Computed values

* InGaZnO4 (amorphous, low density, 5.53 g/cm³), O atom (bonded to 2 In, 1 Ga and 1 Zn; 3.91 Å from the defect) at interstitial H (charge +1; as a hydroxyl; nearest metals Zn at 2.3 Å, Zn at 2.4 Å, In at 2.5 Å, Ga at 2.7 Å and Ga at 3.4 Å): r2SCAN (remark: such values missed their lab check; a learned potential made the glass) ¹⁷O quadrupolar coupling constant C_Q 3.42 MHz, quadrupolar asymmetry parameter ηQ 0.73
* In-Ga-Zn oxide (amorphous, 1:3:2 metal atomic ratio), O atom (bonded to 2 Ga and 1 Zn; 3.01 Å from the defect) at an O vacancy (charge 0; the missing O was bonded to 1 Ga and 3 Zn; nearest metals Zn at 1.4 Å, Ga at 1.6 Å, Zn at 2.0 Å, Zn at 2.0 Å and Ga at 3.1 Å): LAK on r²SCAN geometries (remark: such values missed their lab check; a learned potential made the glass) ¹⁷O quadrupolar coupling constant C_Q 5.10 MHz